First-principles data

r2SCAN shifted to the HSE06 gap predicts that HgMgNaSb (space group F4̄3m) has a refractive index extrapolated to infinite wavelength of 6.13, an electronic contribution to the dielectric constant of 37.6, a refractive index n (λ = 589 nm) of 2.73, an E_onset (direct absorption, α = 1/μm) of 0.77 eV, a calculated energy difference ΔE (absorption onset minus band gap) of 0.24 eV and an E_onset (direct absorption, α = 10/μm) of 0.78 eV. DFT-r2SCAN predicts that F₉Hg₂K₃Na (space group P3̄m1) has a bare plasma frequency ωpl of 0.74 eV, a r.m.s. Fermi speed of 1.57 ×10⁵ m/s, a ρ0λ product of 149 ×10⁻¹⁶ Ω m², a minimum plasma frequency of 0.45 eV, a highest plasma frequency ωp in any direction of 0.85 eV and a product of resistivity and electron mean free path along the most favourable axis of 118 ×10⁻¹⁶ Ω m². r2SCAN+rVV10 predicts that Na2UHf2Se6 (space group C2/m) has a V/N of 25.1 Å³ per atom. DFT-r2SCAN predicts that Au₂CuGeSe₄ (space group I4̄) has a minimum copper–selenium bond distance d_min of 2.38 Å, a minimum germanium–selenium bond distance d_min of 2.42 Å and a minimum gold–selenium bond distance d_min of 2.57 Å. DFT-r2SCAN predicts that AlMg₃Pd₁₂ (space group P4/mmm) has a bare plasma frequency ωpl of 4.64 eV, a r.m.s. Fermi speed of 3.76 ×10⁵ m/s, a ρ0λ product of 10.4 ×10⁻¹⁶ Ω m², a minimum plasma frequency of 4.33 eV, a highest plasma frequency ωp in any direction of 4.80 eV and a product of resistivity and electron mean free path along the most favourable axis of 10.0 ×10⁻¹⁶ Ω m². DFT-r2SCAN predicts that Ag₂O₄Se (space group Fddd) has a hole effective mass along c of 3.4 m0, a mh* along a of 3.5 m0 and a b-axis hole effective mass of 5.7 m0. r2SCAN+U predicts that MoO₅Sb (space group P2₁/c) has a magnetic moment per atom of 0.00 μB per atom. DFT-r2SCAN gives ordered Mg₀.₅Hg₀.₅S (space group Pmc2₁) a C11 of 84.0 GPa, a C12 of 48.9 GPa, a C13 of 43.0 GPa, a C22 of 79.8 GPa, a C23 of 41.9 GPa and a C33 of 95.7 GPa.